{"formula": "(1 0 0) OsSi₃Th surface", "sg": "No. 107", "case": "slab thickness = 12.6 Å", "xc": "SevenNet-l3i5 (machine-learned potential)", "surface energy γ [J m⁻²]": 1.23}